crystal & system & method & Si-Si distance (bond to the leaving group) [Å] & magnitude of the imaginary frequency [cm-1] \\
\hline
second transition state in the aqueous cleavage of the Si-Si bond of SiH3-SiH3 (a cluster model of silicon) by OH⁻ with N(CH3)4⁺ & 3 further explicit waters, etchant at 1 mol/L, its parts already together, associative path; at this point: Si-Si breaks & B3LYP-D4/C-PCM & 2.732 & 128 \\